First-principles data

According to r²SCAN+rVV10//rev-vdW-DF2, the decomposition of surface-bound MoCl5 to surface-bound MoCl4 and Cl on Mo(110) with 5.3 coadsorbed NH per nm² (lateral cell area: 1.12 nm²) (remark: the same calculation in rev-vdW-DF2 missed its lab check on clean surfaces' barriers; the layer rearranges into a higher form than its reference, and a lower one may exist; the clean surface's value is doubtful; further bonds break past the saddle) has an energy of the transition state less that on the clean surface, both relative to the gas of 0.52 eV. According to rev-vdW-DF2, the reaction Ru(acac)3* + O* → Ru(CH3C(O)CHC(CH2)O)(acac)2* + OH* on Ru(0001) precovered with 5.0 O per nm² (1.59 nm² cell, acac: acetylacetonate) (remark: this method missed its lab check on clean surfaces' barriers; the clean surface's cell may differ in width) has an energy of the transition state less that on the clean surface, both relative to the gas of 1.02 eV. According to optB88-vdW//rev-vdW-DF2, the reaction Ir(acac)(CO)2* → Ir(CH3C(O)CC(CH3)O)(CO)2* + H* on Ir(111) precovered with 5.6 CO per nm² (1.61 nm² cell, acac: acetylacetonate) (remark: the same calculation in rev-vdW-DF2 missed its lab check on clean surfaces' barriers; the clean surface's cell may differ in width) has an energy of the transition state less that on the clean surface, both relative to the gas of 0.96 eV. According to RPBE//rev-vdW-DF2, Al(C2H5)3(ads) → Al(C2H5)2(ads) + C2H5(ads) on θ-CuAl2(001) (Al-terminated, Cl precoverage 8.2 nm⁻²) (lateral cell area: 1.46 nm²) (remark: the surface itself rearranges; it binds differently on the clean surface) has an energy of the transition state less that on the clean surface, both relative to the gas of 1.06 eV. According to RPBE//rev-vdW-DF2, the reaction Ni(EtCp)2* → Ni(cyclo[C(CHCH3)CHCHCHCH])(EtCp)* + H* on Al/Ni-terminated NiAl(110) precovered with 12.2 Al per nm² (lateral cell area: 1.64 nm²) (remark: it binds differently on the clean surface) has an energy of the transition state less that on the clean surface, both relative to the gas of -0.24 eV. At the RPBE//rev-vdW-DF2 level, the reaction CH3OH* → CH3* + OH* on Rh(111) precovered with 1.9 acac per nm² (1.57 nm² cell, acac: acetylacetonate) (remark: the clean surface's cell may differ in width) shows an energy of the transition state less that on the clean surface, both relative to the gas of 0.01 eV. At the optB88-vdW//rev-vdW-DF2 level, the reaction Si3H8* → SiH3SiHSiH3* + H* on Ru/Si-terminated CsCl-type RuSi(110) precovered with 1.2 dmbd per nm² (1.7 nm² cell, dmbd: 2,3-dimethylbutadiene) (remark: the same calculation in rev-vdW-DF2 missed its lab check on clean surfaces' barriers; the surface itself rearranges; the clean surface was searched harder than the layer; the clean surface's cell may differ in width) shows an energy of the transition state less that on the clean surface, both relative to the gas of 0.30 eV. At the rev-vdW-DF2 level, the decomposition of MoCl5* to MoCl4* + Cl* over silicon-terminated tetragonal MoSi2(112) with preadsorbed molybdenum (19.4 atoms/nm²) (lateral cell area: 1.24 nm²) (remark: this method missed its lab check on clean surfaces' barriers; the saddle has no imaginary mode on a rigid slab; the clean surface's value is doubtful; further bonds break past the saddle) shows an energy of the transition state less that on the clean surface, both relative to the gas of -4.66 eV.